Within PBEsol, Na10AsPO8Te2 (space group P-4m2) is found to have a mean high-frequency relative permittivity of 3.060, an orientationally averaged refractive index in the long-wavelength limit of 1.749 and a birefringence (ne − no) of -0.004.
Within PBEsol, a (101) thin film of TaAs2 (thickness ≈ 10 Å, Si substituted for the outermost As) is found to have an average nearest-neighbor distance ⟨dNN⟩ of 2.633 Å, a vertical distance between the top and bottom atoms of 8.238 Å and a nearest-neighbour separation between a substitutional atom and the host film of 2.594 Å.
Within r²SCAN, Sn substituting for Fe in FeCu4S4 (space group I-42m) (1 in 4) is found to have an average DOS within approximately ±0.4 eV of the Fermi level of 0.334 states/eV per atom, a spin polarisation of the electronic states near the Fermi level of 48.18 %, a total spin moment ms of the cell of 12 μB and a largest local magnetic moment (spin contribution) of 3.294 μB.
A neutral Cu interstitial in Hf4TaSe10 (space group C2/m) (30-atom cell) was studied in HSE06+D3(BJ) (remark: doubtful: the cells may differ in a second way, such as a distortion that only some of them made, so their differences needn't come from the stated change), where its average DOS within approximately ±0.4 eV of the Fermi level equals 0.144 states/eV per atom.
A neutral Te vacancy (site 2 of 3) in a sheet of ordered MoSe0.5Te1.5 (36-site supercell) was studied in PBEsol, where its vertical distance between the top and bottom atoms equals 3.928 Å, its average outward relaxation of the first-neighbor shell around the defect equals 0.066 Å and its maximum host-atom displacement Δr_max equals 0.152 Å.
Rh substituting for Zn in wurtzite ZnO (space group P6_3mc) (1/18 substitution) was studied in PBEsol+DMFT, where its highest long-lived on-site d-electron moment in the paramagnetic (PM) phase equals 2.653 μB and its maximum equal-time d-shell moment equals 2.709 μB.
A neutral Cu interstitial in CdZn5S5Se (space group R3) (24-atom cell, from the pure elements) was studied in r²SCAN+rVV10 (remark: doubtful: it includes the strain energy of another functional's geometry), where its defect formation energy equals 2.86 eV.
Within SevenNet-l3i5 (machine-learned potential), O substituting for As in InGa4P3As2 (space group I-4m2) (1 in 6) is found to have an energy of substitution of -1.31 eV.